We ran PBE on the (110) surface of Ni1 Si1 V1 [F-43m] (3.8 Å slab) and found that its largest spin moment on one atom is 1.217 μB.

We ran PBE on ScInAl4N6 [Cm] and found that its formation energy is -1.18 eV per atom.